gas-phase dissociation SiMe3(StBu)⁺ → SiMe2(StBu)⁺ + CH3 / ωB97M-V//ωB97X-D3(BJ) (remark: not checked against measurements) / dissociation energy at 0 K 1.50 eV
the gas-phase dissociation TaF4(NHMe)⁺ → TaF4 + NHMe⁺ (rearranged) / ωB97M-V//ωB97X-D3(BJ) (remark: not checked against measurements) / dissociation energy at 0 K 0.63 eV
the gas-phase dissociation CoCl2(tmeda)⁻ → CoCl(tmeda) + Cl⁻, tmeda: tetramethylethylenediamine / ωB97M-V//ωB97X-D3(BJ) (remark: not checked against measurements) / dissociation energy at 0 K 1.31 eV
the gas-phase dissociation IrMeF2⁻ → IrMeF + F⁻ / ωB97M-V//ωB97X-D3(BJ) (remark: not checked against measurements; a ground state's spin is unsure) / dissociation energy at 0 K 3.43 eV
the gas-phase dissociation MoCl4(OMe)⁺ → MoCl4⁺ + OCH3 / ωB97M-V//ωB97X-D3(BJ) (remark: not checked against measurements; far from the other functionals) / dissociation energy at 0 K 2.25 eV
[W(NO)]⁻ → NO + W⁻ (gas phase) / ωB97M-V//ωB97X-D3(BJ) (remark: not checked against measurements; a ground state's spin is unsure; spin-contaminated) / dissociation energy at 0 K 3.40 eV
gas-phase fragmentation of GaH(OH2)⁺ to H⁺ and neutral Ga(OH2) / ωB97M-V//ωB97X-D3(BJ) (remark: not checked against measurements) / dissociation energy at 0 K 8.95 eV
the gas-phase dissociation Si(SiH3)F3⁻ → SiF3⁻ + SiH3 / ωB97M-V//ωB97X-D3(BJ) (remark: not checked against measurements; the ion is at best metastable) / dissociation energy at 0 K 1.03 eV